Simulation summary

atomic H adsorbed on clean Co(0001), 1.19 adsorbates per nm² / vdW-DF2 / shortest H_ads–Co_surf bond distance 1.78 Å
adsorbed atomic H on Si-terminated CoSi<sub>2</sub>(111) precovered with 8.1 × 10¹⁴ Cl atoms/cm², periodic surface cell of 1.12 square nanometres / rev-vdW-DF2 (remark: the surface itself rearranges) / smallest bond length between H of the adsorbate and Co of the surface 1.48 Å